First-principles data

DFT-r2SCAN run on V4Mo3Pd (P4/mmm) finished: shear modulus = 77.0 GPa, Young's modulus = 208 GPa, Poisson ratio = 0.35, density = 8.72 g/cm³, hydrostatic bulk modulus = 231 GPa, universal anisotropy index = 0.71
DFT-r2SCAN run on ZrIn6 (Fm-3m) finished: shear modulus = 24.3 GPa, Young's modulus = 64.5 GPa, Poisson ratio = 0.33, density = 7.40 g/cm³, hydrostatic bulk modulus = 61.8 GPa, universal anisotropy index = 0.02
DFT-r2SCAN run on Y2PdAl3 (P63/mmc) finished: shear modulus = 61.0 GPa, Young's modulus = 151 GPa, Poisson ratio = 0.24, density = 5.17 g/cm³, hydrostatic bulk modulus = 95.1 GPa, universal anisotropy index = 0.01
DFT-r2SCAN run on Cu2Au3Zn4 (C2/m) finished: shear modulus = 27.2 GPa, Young's modulus = 76.5 GPa, Poisson ratio = 0.41, density = 12.4 g/cm³, hydrostatic bulk modulus = 135 GPa, universal anisotropy index = 3.6
DFT-r2SCAN run on Ti6AlAs2 (P-62m) finished: shear modulus = 71.1 GPa, Young's modulus = 181 GPa, Poisson ratio = 0.28, density = 5.24 g/cm³, hydrostatic bulk modulus = 132 GPa, universal anisotropy index = 0.31
DFT-r2SCAN run on ScZnIn (P63mc) finished: shear modulus = 56.0 GPa, Young's modulus = 135 GPa, Poisson ratio = 0.21, density = 6.21 g/cm³, hydrostatic bulk modulus = 76.4 GPa, universal anisotropy index = 0.11
DFT-r2SCAN run on SrCu3Zn (Imma) finished: shear modulus = 25.1 GPa, Young's modulus = 66.7 GPa, Poisson ratio = 0.33, density = 6.05 g/cm³, hydrostatic bulk modulus = 64.6 GPa, universal anisotropy index = 0.62
DFT-r2SCAN run on CsBaB3O6 (P321) finished: shear modulus = 15.7 GPa, Young's modulus = 41.7 GPa, Poisson ratio = 0.33, density = 3.88 g/cm³, hydrostatic bulk modulus = 36.6 GPa, universal anisotropy index = 2.8